## HfCrCuSe₄ [Imma]
r2SCAN meta-GGA results
Cu–Se nearest-neighbor distance: 2.40 Å
Cr–Se nearest-neighbor distance: 2.58 Å
Hf–Se nearest-neighbor distance: 2.66 Å

## RbTlAu2S2 [Amm2]
r2SCAN+rVV10 results
Au–S nearest-neighbor distance: 2.32 Å
Tl–Au nearest-neighbor distance: 3.13 Å
Rb–S nearest-neighbor distance: 3.28 Å

## Mo₄PuNa₄O₁₆ [I4₁/a]
r2SCAN+U results
Mo–O nearest-neighbor distance: 1.73 Å
Pu–O nearest-neighbor distance: 2.34 Å
Na–O nearest-neighbor distance: 2.35 Å

## YWGe3 [P63/mmc]
r2SCAN meta-GGA results
dNN(Ge–Ge): 2.49 Å
W–Ge nearest-neighbor distance: 2.58 Å
Y–Ge nearest-neighbor distance: 3.14 Å